PBE0-D3(BJ) on r2SCAN+rVV10 geometries gives one Ar atom in non-crystalline Ta3N5 (at one cell's bottleneck, in a ring of 5 Ta and 5 N atoms, centred 1.78 Å from the nearest atom of the undisturbed glass, closest contact Ar to N 2.44 Å) (remark: not checked against measurements; a learned potential made the glass; bonds of the glass change; a lower path may be missing; counted from a lower form of the glass) a barrier to diffusion (highest point of the easiest path through the glass, relative to the lowest site) of 4.12 eV.